Q: What does PET-OMAD-S (machine-learned potential) give for Sn substituting for Si in BeHfSi (P63/mmc) (1 in 24)?
A: The energy of substitution is 1.94 eV.